According to PBE+D3(BJ), BaAg₂S₂ (C2/m, No. 12) (under -3% of biaxial strain in the (10-10) plane) has a theoretical max. energy gap near EF of 0.912 eV and a theoretical energy gap between occupied and unoccupied states of 0.912 eV.
According to HSE06@PBE, a sheet of As2Se3 (C2/m) (1 layer) has a theoretical minimum vertical band gap of 1.382 eV. Experiment gives bulk As2Se3 (phase not stated) a smallest direct gap of 2.0 eV (single crystal, 300 K, optical absorption).